First-principles data

LuCuSe<sub>2</sub> in No. 62 by DD-r2SCANH with spin-orbit coupling -> bandgap difference (lowest direct − fundamental, DD-r2SCANH) 0.06 eV
GaAsO<sub>4</sub> (gallium(III) arsenate) in No. 113 by DD-r2SCANH with spin-orbit coupling -> bandgap difference (lowest direct − fundamental, DD-r2SCANH) 0.00 eV
RbKSi2 in P23 by DD-r2SCANH with spin-orbit coupling -> bandgap difference (lowest direct − fundamental, DD-r2SCANH) 0.00 eV
Ba<sub>3</sub>SiO<sub>5</sub> (tribarium silicate) in No. 140 by DD-r2SCANH with spin-orbit coupling -> bandgap difference (lowest direct − fundamental, DD-r2SCANH) 0.03 eV
Zn3Ge5Re4O6N10 in R3m by DD-r2SCANH with spin-orbit coupling -> bandgap difference (lowest direct − fundamental, DD-r2SCANH) 0.06 eV
BeAl<sub>2</sub>SiAs<sub>4</sub> in No. 82 by DD-r2SCANH with spin-orbit coupling -> bandgap difference (lowest direct − fundamental, DD-r2SCANH) 0.00 eV
CaY<sub>2</sub>ZrS<sub>6</sub> in No. 12 by DD-r2SCANH with spin-orbit coupling -> bandgap difference (lowest direct − fundamental, DD-r2SCANH) 0.35 eV
Cs2CaP2S6 in P21/c by DD-r2SCANH with spin-orbit coupling -> bandgap difference (lowest direct − fundamental, DD-r2SCANH) 0.14 eV
c-trizirconium tetranitride in No. 220 by DD-r2SCANH with spin-orbit coupling -> bandgap difference (lowest direct − fundamental, DD-r2SCANH) 0.00 eV
InAl3Sb4 in I-42m by DD-r2SCANH with spin-orbit coupling -> bandgap difference (lowest direct − fundamental, DD-r2SCANH) 0.19 eV
HoCuO<sub>2</sub> in No. 166 by DD-r2SCANH (remark: 4f levels left out) -> bandgap difference (lowest direct − fundamental, DD-r2SCANH) 0.09 eV
InCrNbO<sub>7</sub> in No. 147 by DD-r2SCANH with spin-orbit coupling -> bandgap difference (lowest direct − fundamental, DD-r2SCANH) 0.01 eV
BaVO2(AsO4) in P21/c by DD-r2SCANH with spin-orbit coupling -> bandgap difference (lowest direct − fundamental, DD-r2SCANH) 0.03 eV
ZnBe<sub>2</sub>Se<sub>3</sub> in No. 9 by DD-r2SCANH with spin-orbit coupling -> bandgap difference (lowest direct − fundamental, DD-r2SCANH) 0.42 eV
CdZnIn<sub>4</sub>Se<sub>4</sub>S<sub>4</sub> in No. 81 by DD-r2SCANH with spin-orbit coupling -> bandgap difference (lowest direct − fundamental, DD-r2SCANH) 0.00 eV
wurtzstannite CZGeS by DD-r2SCANH with spin-orbit coupling -> bandgap difference (lowest direct − fundamental, DD-r2SCANH) 0.00 eV
yavapaiite-type BaHf(PO<sub>4</sub>)<sub>2</sub> by DD-r2SCANH with spin-orbit coupling -> bandgap difference (lowest direct − fundamental, DD-r2SCANH) 0.10 eV
Ba<sub>2</sub>HfTiO<sub>6</sub> in No. 225 by DD-r2SCANH with spin-orbit coupling -> bandgap difference (lowest direct − fundamental, DD-r2SCANH) 0.00 eV
Mg5TeSe3S in P1 by DD-r2SCANH with spin-orbit coupling -> bandgap difference (lowest direct − fundamental, DD-r2SCANH) 0.00 eV
YScSe<sub>3</sub> in No. 70 by DD-r2SCANH with spin-orbit coupling -> bandgap difference (lowest direct − fundamental, DD-r2SCANH) 0.12 eV
SrCaBN2H in Pnma by DD-r2SCANH with spin-orbit coupling -> bandgap difference (lowest direct − fundamental, DD-r2SCANH) 0.21 eV
Ba<sub>2</sub>ZrNbO<sub>6</sub> in No. 146 by DD-r2SCANH with spin-orbit coupling -> bandgap difference (lowest direct − fundamental, DD-r2SCANH) 0.38 eV
YZnF<sub>5</sub> in No. 15 by DD-r2SCANH with spin-orbit coupling -> bandgap difference (lowest direct − fundamental, DD-r2SCANH) 0.00 eV
Cd<sub>2</sub>InGaGe<sub>2</sub>N<sub>6</sub> in No. 1 by DD-r2SCANH with spin-orbit coupling -> bandgap difference (lowest direct − fundamental, DD-r2SCANH) 0.00 eV
BaHfSe<sub>3</sub> in No. 62 by DD-r2SCANH with spin-orbit coupling -> bandgap difference (lowest direct − fundamental, DD-r2SCANH) 0.00 eV
HgCd<sub>6</sub>Te<sub>7</sub> in No. 146 by DD-r2SCANH with spin-orbit coupling -> bandgap difference (lowest direct − fundamental, DD-r2SCANH) 0.00 eV
RbCuHfSeS<sub>2</sub> in No. 63 by DD-r2SCANH with spin-orbit coupling -> bandgap difference (lowest direct − fundamental, DD-r2SCANH) 0.00 eV
orthorhombic sodium metatantalate in No. 62 by DD-r2SCANH with spin-orbit coupling -> bandgap difference (lowest direct − fundamental, DD-r2SCANH) 0.00 eV
BaZrGe<sub>3</sub>O<sub>9</sub> in No. 188 by DD-r2SCANH with spin-orbit coupling -> bandgap difference (lowest direct − fundamental, DD-r2SCANH) 0.10 eV
CoScS in No. 216 by DD-r2SCANH -> bandgap difference (lowest direct − fundamental, DD-r2SCANH) 0.06 eV
Li3CuGa2Al2Ge8N16 in P1 by DD-r2SCANH with spin-orbit coupling -> bandgap difference (lowest direct − fundamental, DD-r2SCANH) 0.00 eV
Al<sub>2</sub>VO<sub>4</sub>(PO<sub>4</sub>) in No. 5 by DD-r2SCANH -> bandgap difference (lowest direct − fundamental, DD-r2SCANH) 0.13 eV